DFT results

formula & case & functional & remark & result \\
\hline
Si(110) (rest of the surface covered with H) & reaction GeH3SiH3(g) → GeH3* + SiH3* (dissociative adsorption) at two bonded surface atoms (bare Si and bare Si), 1.25 nm² supercell & transition-state theory on HSE06-D3(BJ)//r2SCAN+rVV10 with a ωB97M-V cluster correction & r2SCAN+rVV10 missed its lab check on barriers; a lower path may exist & log10 of the reaction rate per free site (s⁻¹) from the gas phase at 1 Torr and 400 °C -1.4; log10 of the reaction rate per free site (s⁻¹) from the gas phase at 1 Torr and 600 °C -0.8; log10 of the reaction rate per free site (s⁻¹) from the gas phase at 1 Torr and 800 °C -0.3; log10 of the reaction rate per free site (s⁻¹) from the gas phase at 1 Torr and 1000 °C 0.0; base-10 logarithm of the forward reaction rate constant (s⁻¹) from the adsorbed complex at 400 °C 5.6; base-10 logarithm of the forward reaction rate constant (s⁻¹) from the adsorbed complex at 600 °C 7.1 \\
OH-terminated α-cristobalite SiO$_{2}$(101), 4.9 single SiOH/nm² & reaction O-MoCl2(OH)2* + H2O → O-MoCl(OH)3* + HCl (co-reactant's ligand exchange; following O-H* + MoCl5 → O-MoCl4* + HCl and then O-MoCl4* + H2O → O-MoCl3(OH)* + HCl and then O-MoCl3(OH)* + H2O → O-MoCl2(OH)2* + HCl; the grafted Mo is bonded to one O of the surface), 1.63 nm² surface cell & transition-state theory on rev-vdW-DF2//r2SCAN+rVV10 & r2SCAN+rVV10 missed its lab check on barriers; a lower path may exist; other bonds change too; the products lie above the transition state & log10 of the reaction rate per free site in s⁻¹ from the gas at 1 Torr and 100 °C 1.9; log10 of the reaction rate per free site in s⁻¹ from the gas at 1 Torr and 200 °C 1.7; log10 of the reaction rate per free site in s⁻¹ from the gas at 1 Torr and 300 °C 1.7; log10 of the reaction rate per free site in s⁻¹ from the gas at 1 Torr and 400 °C 1.6; log10 of the surface reaction rate constant in s⁻¹, starting from the adsorbed state, at 100 °C 4.3; log10 of the surface reaction rate constant in s⁻¹, starting from the adsorbed state, at 200 °C 6.1 \\
Si$_{0.5}$Ge$_{0.5}$(100) (2×1) reconstruction with one H on each atom of the dimers & etch step (*Ge)2(*SiH)GeH + H2O(g) → (*Ge)2(*SiH)Ge(OH) + H2(g) (H2O replacing H), 1.22 nm² surface cell & transition-state theory on rev-vdW-DF2//r2SCAN+rVV10 & r2SCAN+rVV10 missed its lab check on barriers; one random arrangement of the alloy & log10 of the reaction rate per free site (s⁻¹) from the gas at 1 Torr and 25 °C -17.8; log10 of the reaction rate per free site (s⁻¹) from the gas at 1 Torr and 250 °C -9.1; log10 of the reaction rate per free site (s⁻¹) from the gas at 1 Torr and 600 °C -4.4; log10 of the surface reaction rate constant in s⁻¹ at 25 °C, from the adsorbed state -11.6; log10 of the surface reaction rate constant in s⁻¹ at 250 °C, from the adsorbed state -1.8 \\
β-Si$_{3}$N$_{4}$(0001) surface with 6.0 NH$_{2}$ groups and 6.0 NH groups per nm² & etch step (*N)2(*NH)SiF + H2O(g) → (*N)2SiF(OH)···*NH2 (H2O adding across the Si-N back bond (to *NH); biaxially strained by +4%), 1.62 nm² surface cell & transition-state theory on rev-vdW-DF2//r2SCAN+rVV10 & r2SCAN+rVV10 missed its lab check on barriers & log10 of the reaction rate per free site in s⁻¹ from the gas phase at 1 Torr and 25 °C -15.2; log10 of the reaction rate per free site in s⁻¹ from the gas phase at 1 Torr and 250 °C -8.0; log10 of the reaction rate per free site in s⁻¹ from the gas phase at 1 Torr and 600 °C -4.1; log10 k (k in s⁻¹, reaction from the adsorbed state, 25 °C) -11.9; log10 k (k in s⁻¹, reaction from the adsorbed state, 250 °C) -2.3; log10 k (k in s⁻¹, reaction from the adsorbed state, 600 °C) 2.7 \\
Ge(100)-(2×1), with one H on each dimer atom & etch step (*Ge)2(*GeH)GeF + H2O(g) → (*Ge)(*GeH)GeF(OH) + *GeH (H2O breaking the Ge-Ge back bond), 1.28 nm² cell & transition-state theory on HSE06-D3(BJ)//r2SCAN+rVV10 with a ωB97M-V cluster correction & r2SCAN+rVV10 missed its lab check on barriers & log10 of the reaction rate per free site in s⁻¹ from the gas phase at 1 Torr and 25 °C -19.9; log10 of the reaction rate per free site in s⁻¹ from the gas phase at 1 Torr and 250 °C -10.4; log10 of the reaction rate per free site in s⁻¹ from the gas phase at 1 Torr and 600 °C -5.2; log10 k (k in s⁻¹, reaction from the adsorbed state, 25 °C) -17.2; log10 k (k in s⁻¹, reaction from the adsorbed state, 250 °C) -5.1; log10 k (k in s⁻¹, reaction from the adsorbed state, 600 °C) 1.3 \\
bare GaAs(001)-β2(2×4) & reaction AsH3(g) → AsH2* + H* (dissociative adsorption; AsH2 goes to the Ga atom and H to the As atom) at a threefold atom at the trench's edge and the dimer atom that it bears (bare Ga and bare As), 2.55 nm² surface cell & transition-state theory on rev-vdW-DF2//r2SCAN+rVV10 & r2SCAN+rVV10 missed its lab check on barriers & log10 of the reaction rate per free site in s⁻¹ from the gas at 1 Torr and 400 °C -1.4; log10 of the reaction rate per free site in s⁻¹ from the gas at 1 Torr and 550 °C -0.6; log10 of the reaction rate per free site in s⁻¹ from the gas at 1 Torr and 700 °C -0.1; log10 of the surface reaction rate constant in s⁻¹, starting from the adsorbed state, at 400 °C 5.3; log10 of the surface reaction rate constant in s⁻¹, starting from the adsorbed state, at 550 °C 6.5; log10 of the surface reaction rate constant in s⁻¹, starting from the adsorbed state, at 700 °C 7.4 \\